First-principles data

r2SCAN run on cubic MgOs2Ta (Fm-3m, cubic) finished: phonon-limited resistivity at 300 K along the best direction in r2SCAN = 15.58 μΩ cm, ratio of the highest to the lowest resistivity by direction in r2SCAN = 1, phonon-limited resistivity at 77 K by Ziman's formula in r2SCAN = 2.55 μΩ cm, rise of the phonon-limited resistivity with temperature at 300 K in r2SCAN = 0.359 % per K, Drude lifetime of the electrons at 300 K in r2SCAN = 11.7 fs, plasma energy in r2SCAN = 5.18 eV
r2SCAN+rVV10 run on trigonal HfO6Sb2 (P3, trigonal) finished: hole mass in the heaviest direction = 0.81 mₑ, holes' distance to the next band at their edge = 1.91 eV, electrons' least distance to the next band, among the states near their edge = 1.56 eV, holes' least distance to the next band, among the states near their edge = 1.81 eV
r2SCAN run on orthorhombic LaNi2Th2 (Cmmm, orthorhombic), no spin finished: volume = 25.0 Å³ per atom
r2SCAN run on Li2PtSi (P63/mmc) finished: formation energy = -0.61 eV per atom
r2SCAN run on hexagonal Be5CuPt (P-6m2, hexagonal) finished: formation energy = -0.24 eV per atom
r2SCAN run on tetragonal Br2O4Zn (I-42d, tetragonal) finished: electronic permittivity = 3.54, lowest optical vibration at Γ = 49 cm⁻¹, highest vibration at Γ, with the longitudinal shift = 750 cm⁻¹
r2SCAN run on La2Ge2NH (Amm2) finished: density = 5.91 g/cm³, energy above competing phases = 73 meV/atom, cohesive energy = 4.70 eV/atom, states at Fermi level = 0.29 per eV per atom
PBE run on MgPt4In4 (R-3m) finished: density = 12.12 g/cm³, energy above competing phases = 44 meV/atom, cohesive energy = 4.18 eV/atom, states at Fermi level = 0.39 per eV per atom
r2SCAN run on tetragonal Ir2Si2Th (I4/mmm, tetragonal) finished: phonon-limited resistivity at 300 K = 19.3 μΩ cm
r2SCAN+rVV10, averaged at 300 K run on orthorhombic GeTe (Pnma, orthorhombic) finished: mean hole mass = 0.25 mₑ; vs observed: GeTe (R3m): hole mass 0.3 m_e (2e+20 carriers per cm³, density-of-states)
r2SCAN+rVV10 run on rhombohedral GeI3Na (R3c, rhombohedral) finished: calculated least direct gap = 1.92 eV
r2SCAN run on tetragonal CuPS4Zn (I-4, tetragonal), temperature: 300, doping: 19 finished: conductivity mass with 10¹⁹ electrons per cm³ at 300 K = 1.61 mₑ, complexity factor with 10¹⁹ electrons per cm³ at 300 K = 2.5, peak power factor with electrons at 300 K for 10 fs along the best axis = 19.2 μW/(cm K²), conductivity mass with 10¹⁹ holes per cm³ at 300 K = 1.20 mₑ, complexity factor with 10¹⁹ holes per cm³ at 300 K = 2.1, peak power factor with holes at 300 K for 10 fs along the best axis = 13.6 μW/(cm K²)